According to r2SCAN+rVV10, the band of the bend of OH bonded to Si (the 3rd highest in wavenumber of 3 such; one mode per cell) at the reacting site before the step O-H* + O-Si(nPr)Cl2* → (O)2Si(nPr)Cl* + HCl (earlier: Si(nPr)Cl3 binds at O-H and loses Cl as HCl) on SiO2 (amorphous, surface OH: 4.1 nm⁻²) (simulation cell of 1.5 nm²) (remark: such values missed their lab check in r2SCAN+rVV10; one small patch, and a learned potential made the glass) has a harmonic wavenumber of 886 cm-1.

At the ωB97X-D3(BJ) level, the activated complex through which Ta(CH3O)5 and AlCl3 exchange ligands in the gas phase to form Ta(CH3O)4Cl and Al(CH3O)Cl2 (singlet PES, step 1/2) shows a Ta-O distance (bond that the reaction breaks) of 2.14 Å, a Ta-O Mayer bond order (bond that the reaction breaks) of 0.48, a Al-Cl distance (bond that the reaction breaks) of 2.12 Å, a Al-Cl Mayer bond order (bond that the reaction breaks) of 1.06, a Ta-Cl distance (bond that the reaction forms) of 3.78 Å and a Ta-Cl Mayer bond order (bond that the reaction forms) of 0.06.

At the DFT-r2SCAN level, an extra Mo atom in amorphous CaMgSi2O6 (charge 0, mean over cells) (remark: a learned potential made the glass) shows a Bader charge of Mo (at the start of migration) of 0.98 e, a net spin moment (at the start of migration) of 3 μB, a distance from Mo to its nearest atom (at the start of migration) of 2.00 Å and a strain energy of the glass (at the start of migration) of 5.28 eV.

According to r2SCAN+rVV10 on rescaled r2SCAN geometries, C bound to the Mo vacancy in molybdenum monophosphide [P-6m2, No. 187] (remark: not checked against measurements) has a log10 of the vacancies per host atom needed to trap half of the C (100 °C) of -24.2, a log10 of the vacancies per host atom needed to trap half of the C (400 °C) of -13.5 and a log10 of the vacancies per host atom needed to trap half of the C (800 °C) of -8.5.

According to DFT-r2SCAN, the Br_i defect in IrAl [Pm-3m, No. 221] (alternative low-energy configuration, Br coordinated to 2 Al and 4 Ir, 1.57 Å from the closest Al site of the defect-free lattice) (remark: not checked against measurements; the real crystal is probably full of vacancies, unlike this ideal one; the small cell strains the interstitial, raising its energy) has a relative energy (above r2SCAN's most stable site, which has Br next to 2 Al and 4 Ir; without zero-point energy) of 0.00 eV.

At the HSE06 on r2SCAN geometries level, an O atom (bonded to 3 In and 1 Ga; 3.77 Å from the defect) at an O vacancy (charge 0; the missing O was bonded to 3 In and 1 Ga; nearest metals In at 2.0 Å, In at 2.1 Å, In at 2.1 Å, Ga at 2.3 Å and Ga at 4.0 Å) in amorphous In-Ga mixed oxide with a molar In-to-Ga ratio of 2:1 (remark: such values missed their lab check; a learned potential made the glass; it may ionize in a larger cell) shows a quadrupole coupling C_Q of ¹⁷O of 3.01 MHz.

According to harmonic transition-state theory on r2SCAN+rVV10//rev-vdW-DF2, the reaction Al(N(CH3)2)I2* → Al(N(CH3)2)I* + I* on Al/Cu-terminated η2-CuAl(001) (axes b < c < a) (remark: the same calculation in rev-vdW-DF2 missed its lab check on barriers) has a log10 of the forward rate constant in s⁻¹ (200 °C) of 8.7, a log10 of the forward rate constant in s⁻¹ (300 °C) of 9.4, a log10 of the forward rate constant in s⁻¹ (400 °C) of 9.8, a log10 of the backward rate constant in s⁻¹ (300 °C, per site at unit coverages) of 8.4 and a log10 of the reaction probability per collision from the gas (300 °C) of 0.0.

At the LAK on r2SCAN geometries level, an O atom (bonded to 3 In and 1 Ga; 3.58 Å from the defect) at interstitial H (charge -1; as H on metal; nearest metals Ga at 1.5 Å, In at 2.0 Å, In at 2.8 Å, Ga at 3.1 Å and In at 3.5 Å) in amorphous In-Ga mixed oxide with a molar In-to-Ga ratio of 1:1 (remark: such values missed their lab check; a learned potential made the glass; usually not the lowest form at this charge) shows a quadrupole coupling C_Q of ¹⁷O of 1.75 MHz.

According to B3LYP-D4/C-PCM, H2O2-mediated Ta–O bond scission in the Ta2O5 model cluster TaO(OH)2-OTaO(OH)2 in water without cleavage of the etchant's O–O bond (pathway with the entering group first bound to the metal, at 1 M etchant with 3 more explicit waters) (remark: this method missed its lab check; the metal has fewer neighbors than in many solids, so may react far more easily than its film; the metal may hold too few waters; ωB97M-V's barriers on metals are below measured ones; forms with a further bridge, which can be much lower, were left out) has a Gibbs energy rise at 25 °C (between the two points that set ωB97M-V's barrier) of 69.8 kJ/mol.

According to r2SCAN+rVV10, an orthorhombic (Pca2_1) HfO2(001) ferroelectric capacitor with Mo(110) electrodes at zero bias (8 cation planes thick, bcc Mo strained to fit the film, abrupt single-domain model, polarization counted from cubic fluorite, with 1/2 O added for each outermost cation at its top interface, polarized away from the top interface, planes counted from the interface that the polarization points away from) (remark: not checked against measurements) has a mean cation Bader charge in cation plane 1 of 2.58 e, a mean cation Bader charge in cation plane 2 of 2.65 e, a mean cation Bader charge in cation plane 3 of 2.65 e, a mean cation Bader charge in cation plane 4 of 2.65 e, a mean cation Bader charge in cation plane 5 of 2.66 e and a mean cation Bader charge in cation plane 6 of 2.66 e.

At the rev-vdW-DF2 level, the reaction dmap* → CH3N(CH3)CH2C(CH3)O* + H* on Al/Ni-terminated NiAl(110) precovered with 2.4 dmap per nm² (1.64 nm² cell, dmap: 1-dimethylamino-2-propoxide) (remark: this method missed its lab check on clean surfaces' barriers; the layer rearranges into a higher form than its reference, and a lower one may exist; the layer has a lower arrangement that the search missed) shows an activation barrier from the adsorbed reactant of 1.00 eV.

At the DFT-r2SCAN level, wurtzite Zn0.67Mg0.33O alloyed with Be at 4.17% of the cation sites (zero stress, single Zn30Mg16Be2O48 SQS, monodomain state) (remark: not checked against measurements) shows a piezoelectric constant e33 of 1.38 C/m², a piezoelectric constant e31 of -0.62 C/m², a piezoelectric constant e15 of -0.45 C/m² and a piezoelectric constant e31,f of a clamped film of -1.35 C/m².

At the optB86b-vdW on r2SCAN geometries level, vacancy-mediated Ir diffusion in hafnium(III) nitride [Fm-3m, No. 225] (substitutional on the Hf site, paired with V_Hf) (remark: not checked against measurements; activation energies built on it missed their lab check) shows a migration barrier (in all three dimensions) of 2.83 eV and a top of the highest hop in which the guest moves (above the lowest guest-vacancy pair) of 0.73 eV.

At the rev-vdW-DF2 level, H2O2 on CO/Mo(110) at a precoverage of 12.5 CO/nm² (A = 1.12 nm²) (remark: this method missed its lab check on clean surfaces) shows an adsorption energy (negative if bound) of -0.58 eV.

At the r2SCAN+rVV10 level, an individual S atom on the (111) surface of Ir shows a distance to the nearest Ir atom (at the easiest hop's saddle) of 2.24 Å, a height above the clean surface's outermost atom (at the easiest hop's saddle) of 1.79 Å, a Bader charge (at the easiest hop's saddle) of -0.26 e and a magnitude of its Hirshfeld spin moment (at the easiest hop's saddle) of 0.00 μB.

According to LDA on r2SCAN+rVV10 geometries, a suspended 6-cation-layer-thick TiO2 membrane cut parallel to the (101) plane of anatase (I41/amd) (2×1 surface cell, unpassivated, 2 N substituting O plus 1 O vacancy per 39 Å² cell, dopants in the outermost cation layer) (remark: not checked against measurements) has a solution energy (taking up NH3 and giving off H2O) of 2.503 eV per N and a change on doping in the vacuum-level step (face near the dopants minus far face) of -0.75 eV.

At the r2SCAN ΔSCF on r2SCAN+rVV10 geometries level, an F atom (bonded to 3 Ta of the surface; one of 2 alike) of reacted MoF6 (split into F4Mo (on Ta) and 2 × F (on Ta)) on bare θ-TaN(0001), ending in Ta (surface concentration Γ = 1.12 nm⁻²) (remark: its lab check passed, but had no case like this; the surface is metastable, as it has a lower form; other products may be lower) shows a core-level F 1s binding energy (from the Fermi level, calibrated to one measured line) of 685.79 eV.

At the DFT-HSE06 level, Ga on Mg's site next to Ti on Mg's site in MgO [Fm-3m] (charge 0, spin 1/2, about C2v symmetry, nucleus: O with 5 Mg at 2.09 to 2.13 Å and 1 Ti at 2.34 Å, 2.34 Å from the atom with the most spin, mean of 2 alike) (remark: this charge is never the stable one) shows a principal ¹⁷O hyperfine value (smallest in size) of -0.72 MHz, a principal ¹⁷O hyperfine value (middle in size) of 0.83 MHz, a principal ¹⁷O hyperfine value (largest in size) of 1.28 MHz and a core-polarization part of the isotropic ¹⁷O hyperfine coupling of -0.14 MHz.

At the HSE06 ΔSCF on r2SCAN+rVV10 geometries level, a C atom (in C2H5; bonded to 3 H and C) of reacted ZnEt2 (split into C2H5Zn (on C and Si) and C2H5 (on Si)) on bare 4H-SiC(11-20) (surface concentration Γ = 0.93 nm⁻²) (remark: not checked against measurements; other products may be lower) shows a core-level C 1s binding-energy shift (relative to C bonded to 3 H and C in gaseous ZnEt2) of -0.11 eV.

According to r2SCAN with half a core hole, an O atom (neighbours Zn at 1.95 Å (which has 5 O), Ga at 1.98 Å (5 O), Ga at 1.99 Å (5 O), Ga at 2.02 Å (5 O)) in amorphous indium gallium zinc oxide with an atomic ratio of In:Ga:Zn = 1:4:1 (pristine, quenched model 6, 1 eV broadening, energies calibrated against the measured ZnO peak) (remark: not checked against measurements; a learned potential made the glass) has a peak cross-section of the O K-edge absorption (1st of 3 peaks) of 1.20 Mb, a peak cross-section of the O K-edge absorption (2nd of 3 peaks) of 1.17 Mb and a peak cross-section of the O K-edge absorption (3rd of 3 peaks) of 0.71 Mb.

At the r2SCAN+rVV10 level, a neutral N atom on C's site in H-covered diamond(111) (simulation cell of area 0.88 nm²) (remark: a carrier lies partly on the slab's underside; includes a rearrangement of the surface; its k-points omit Γ, so the gap may be too wide) shows a highest occupied level of the slab (with N in the second atomic layer, relative to vacuum) of -1.96 eV, a lowest unoccupied level of the slab (with N in the second atomic layer, relative to vacuum) of -0.58 eV, a highest occupied level of the slab (with N in the third atomic layer, relative to vacuum) of -2.47 eV and a lowest unoccupied level of the slab (with N in the third atomic layer, relative to vacuum) of -0.82 eV.

According to ωB97M-V//ωB97X-D3(BJ), gaseous CoCp(CO)(thf) (name: carbonyl(cyclopentadienyl)(tetrahydrofuran)cobalt) (remark: not checked against measurements; a ground state's spin is unsure) has an adiabatic ionization energy of 5.77 eV.

According to optB88-vdW//rev-vdW-DF2, adsorbed CCHC(CC)CC on Al/Ru-terminated RuAl(110) (remark: the same calculation in rev-vdW-DF2 missed its lab check) has a formation energy (against CH4(g) and H2(g)) of 10.16 eV.

According to DD-PBE0 on HSE06 geometries, a Sc_Al-Ti_Al pair in aluminium nitride (charge -1, spin 1, about Cs symmetry, nucleus: N with 2 Al at 1.81 Å, 1 Ti at 2.03 Å and 1 Sc at 2.05 Å, 2.03 Å from the atom with the most spin) has an isotropic ¹⁴N hyperfine coupling a of -3.18 MHz, an axial ¹⁴N hyperfine coupling b (A∥ = a + 2b) of -0.67 MHz, a quadrupole coupling eQVzz/h of ¹⁴N of 0.78 MHz and a net spin on the atom (in its Voronoi cell) of 0.049 electrons.